| Formula | Case | Method | Remark | Onset of the O K-edge absorption (where the cross-section reaches 0.25 Mb) [eV] | Centroid of the O K-edge absorption (over 528 to 548 eV) [eV] | Peak energy of the O K-edge absorption (1st of 2 peaks) [eV] | Peak energy of the O K-edge absorption (2nd of 2 peaks) [eV] |
|---|---|---|---|---|---|---|---|
| InGaZnO$_{4}$ (amorphous, low density, 4.75 g/cm³) | O atom (neighbours Zn at 2.01 Å (which has 4 O), Ga at 2.02 Å (3 O), In at 2.21 Å (5 O), In at 2.21 Å (4 O); 2.51 Å from the defect) at an O vacancy (charge 0; the missing O was bonded to 2 In and 1 Ga; nearest metals Ga at 1.4 Å, In at 1.7 Å, In at 2.3 Å, Ga at 3.3 Å and Zn at 3.8 Å), broadening width 1 eV, energies corrected to reproduce the experimental peak in ZnO | r²SCAN with half a core hole | such values missed their lab check; a learned potential made the glass | 530.99 | 538.36 | 536.8 | 543.5 |